Ag1 Ga1 Mg2 S4 (I-42m)
functional: r²SCAN
compression modulus: 63 GPa

Mn2 O5 Sr2 (Pbam)
functional: r2SCAN+U
ΔHf: -2.61 eV/atom

tetragonal GeO2, (100) surface, on: cation
functional: r²SCAN
E_ads (H2O, metal/metalloid ion site): -1.26 eV
E_ads (NH3, metal/metalloid ion site): -1.43 eV
E_ads(H2O) − E_ads(NH3) on a metal or metalloid ion: 0.17 eV

Cs2 N8 Sc1 Zr5 (P-3m1)
functional: r2SCAN+rVV10
net magnetization: 0.00 Bohr magnetons per atom